First-principles data

When SiGeN4 (space group P21/c) is calculated with r2SCAN, the energy of mixing from SiN2 and GeN2 in the Pa-3 structure is 16.13 meV/atom.